Crystal	Symmetry	Case	Functional	Indium-115 quadrupole coupling constant eQV_zz/h [MHz]	net spin within the atom's Voronoi cell [electrons]
bixbyite indium oxide	Ia-3	complex formed by silicon incorporated on the indium sublattice and a native oxygen interstitial, charge +2, spin 1/2, on the In site with 6 O at a mean 2.19 Å, about C1 symmetry, nucleus: In with 6 O at 2.11 to 2.21 Å, 4.47 Å from the atom with the most spin	PBEsol on HSE06 geometries	133	0.002
IGZO	P2/m	indium monovacancy, Ga and Zn ordered in rows, charge -2, spin 1/2, on the In site with 6 O at a mean 2.19 Å, about Cs symmetry, nucleus: In with 6 O at 2.09 to 2.26 Å, 2.23 Å from the atom with the most spin, mean of 2 alike	DD-PBE0 on HSE06 geometries	158	-0.005